| Formula | Space group | Functional | Range-separation parameter [Å⁻¹] |
|---|---|---|---|
| NaCa4B3N6 | Im-3m, no. 229 | a fit to the RPA's screening (on r2SCAN's bands) | 1.35 |
| zircon-type scandium orthoarsenate | I41/amd, no. 141 | a fit to the RPA's screening (on r2SCAN's bands) | 1.44 |
| La2Si2O7 | P21/c | a fit to the RPA's screening (on r2SCAN's bands) | 1.38 |
| B3 zinc monoxide | - | a fit to the RPA's screening (on r2SCAN's bands) | 1.39 |
| orthorhombic lanthanum scandium oxide | - | a fit to the RPA's screening (on r2SCAN's bands) | 1.44 |